Simulation summary

Nb3O24P6W in R3 | r²SCAN+U | elastic modulus c11 131 GPa | elastic modulus c12 34.9 GPa | elastic modulus c13 48.2 GPa | elastic modulus c33 68.0 GPa | elastic modulus c44 52.9 GPa | elastic modulus c14 -13.5 GPa